First-principles data

compound & case & method & remark & isotropic ²⁷Al HFCC [MHz] & ²⁷Al anisotropic hyperfine constant b (A∥ = a + 2b) [MHz] \\
\hline
theta-Al$_{2}$O$_{3}$ & ($\mathrm{H_{i}}$ + $\mathrm{Hf_{Al}}$) complex, charge +1, spin 1/2, on the Al site with 6 O at a mean 1.93 Å, about Cs symmetry, nucleus: Al with 6 O at 1.88 to 2.00 Å, 4.75 Å from the atom with the most spin & r2SCAN on HSE06 geometries & this charge is never the stable one; the isotropic part lacks core polarization & 22.7 & 1.26 \\
wurtzite AlN & ($\mathrm{Zn_{Al}}$ + $\mathrm{Mg_{Al}}$) complex, charge +1, spin 3/2, about C1 symmetry, nucleus: Al with 4 N at 1.87 to 1.91 Å, 1.91 Å from the atom with the most spin, mean of 2 alike & r2SCAN on HSE06 geometries & the ground state is unsure; the isotropic part lacks core polarization & -7.45 & 0.26 \\